crystal & symmetry & case & functional & remark & result \\
\hline
C & #227 & under (111)[1-10] shear, all other stress components relaxed & HSE06 on r2SCAN geometries & the same calculation in r2SCAN missed its lab check & theoretical shear strength estimated at the r2SCAN peak-stress strain 118.8 GPa \\
Cu & Fm-3m & under a constant hydrostatic tension of 2 GPa, in shear on (111) along [11-2], other stresses relaxed, stress and strain counted from the hydrostatic state & r2SCAN & not checked against measurements & ideal shear strength τ_max (first peak of true stress vs. strain) 2.27 GPa; γ_eng at τ_peak 13.1 % \\
AlN (aluminum nitride) & #186 & ordered Be-for-Al substitution (1 per 8 Al sites), wurtzite, charge-neutral Al₇BeN₈ supercell, space group P3m1, (10-10)[-12-10] shear, other stress components relaxed & RPBE & not checked against measurements; earlier instabilities weren't tested & ideal shear strength τ_max (first peak of true stress vs. strain) 15.5 GPa; γ_eng at τ_peak 23.3 %; relative change in theoretical shear strength compared with the undoped material -14.0 % \\
Al & Fm-3m & in shear on (111) along [1-10], other stresses relaxed & RPBE & the same calculation in r2SCAN missed its lab check; in r2SCAN an instability sets in before the peak & ideal shear strength τ_max (first peak of true stress vs. strain) 3.45 GPa \\
ZnO (zinc oxide) & #186 & hexagonal wurtzite, shear plane (11-22), shear direction [-1-123], cell otherwise free to deform & HSE06 on r2SCAN geometries & the same calculation in r2SCAN missed its lab check & theoretical shear strength estimated at the r2SCAN peak-stress strain 8.70 GPa \\
Si & Fd-3m & ordered alloy with Se on 1 of 16 Si sites, neutral Si15Se cell of symmetry F-43m, in shear on (111) along [11-2], other stresses relaxed & HSE06 on r2SCAN geometries & not checked against measurements; earlier instabilities weren't tested & theoretical shear strength estimated at the r2SCAN peak-stress strain 7.59 GPa \\
SiO₂ & #152 & α-quartz phase, sheared on the (11-20) plane in the [0001] direction, remaining stresses relaxed to zero & HSE06 on r2SCAN geometries & the same calculation in r2SCAN missed its lab check; the functionals may not fail in the same way; the indices depend on the axes' setting, which may be turned 180° about c from the usual one & theoretical shear strength estimated at the r2SCAN peak-stress strain 3.38 GPa \\
Ge & Fd-3m & ordered alloy with Mg on 1 of 16 Ge sites, neutral Ge15Mg cell of symmetry F-43m, in shear on (111) along [11-2], other stresses relaxed & PBEsol & not checked against measurements; earlier instabilities weren't tested & ideal shear strength τ_max (first peak of true stress vs. strain) 3.28 GPa; γ_eng at τ_peak 21 %; relative change in theoretical shear strength compared with the undoped material -30.8 % \\
Al2O3 & R-3c & corundum-type structure, in shear on (11-20) along [1-100], other stresses relaxed & RPBE & the same calculation in r2SCAN missed its lab check; in r2SCAN an instability sets in before the peak & ideal shear strength τ_max (first peak of true stress vs. strain) 15.7 GPa \\
SiC & #186 & 4H, relaxed (pure) shear in the (0001)[2-1-10] system & PBEsol & the same calculation in r2SCAN missed its lab check & ideal shear strength τ_max (first peak of true stress vs. strain) 29.9 GPa \\
MgO & Fm-3m & in shear on (111) along [11-2], other stresses relaxed & PBEsol & the same calculation in r2SCAN missed its lab check; in r2SCAN an instability sets in before the peak & ideal shear strength τ_max (first peak of true stress vs. strain) 28.0 GPa \\
Si₃N₄ & #176 & β-Si₃N₄ structure, (0001)[-12-10] shear, other stress components relaxed & HSE06 on r2SCAN geometries & the same calculation in r2SCAN missed its lab check & theoretical shear strength estimated at the r2SCAN peak-stress strain 30.1 GPa \\
GaAs (gallium arsenide) & #216 & ordered Zn-for-Ga substitution (1 per 8 Ga sites), charge-neutral Ga₇ZnAs₈ cell with F-43m symmetry, sheared on the (111) plane in the [11-2] direction, remaining stresses relaxed to zero & r2SCAN & not checked against measurements; earlier instabilities weren't tested & ideal shear strength τ_max (first peak of true stress vs. strain) 6.13 GPa; γ_eng at τ_peak 38.5 %; relative change in theoretical shear strength compared with the undoped material -3.5 % \\
GaN & P63mc & wurtzite structure, under a constant hydrostatic tension of 2 GPa, in shear on (0001) along [1-100], other stresses relaxed, stress and strain counted from the hydrostatic state & PBEsol & not checked against measurements & ideal shear strength τ_max (first peak of true stress vs. strain) 19.8 GPa; γ_eng at τ_peak 33.3 % \\
TaN & P-6m2 & WC-type structure, under a constant hydrostatic tension of 2 GPa, in shear on (0001) along [1-100], other stresses relaxed, stress and strain counted from the hydrostatic state & r2SCAN & not checked against measurements & ideal shear strength τ_max (first peak of true stress vs. strain) 28.2 GPa; γ_eng at τ_peak 15.8 % \\